Formula	Space group	Method	ρ [g cm⁻³]	Energy above the lowest-energy combination of other phases [meV atom⁻¹]	Cohesive energy per atom [eV atom⁻¹]	Density of states at the Fermi level [per eV per atom]
Ni3GeSbAs	Cmcm	r²SCAN	8.25	20	4.11	0.44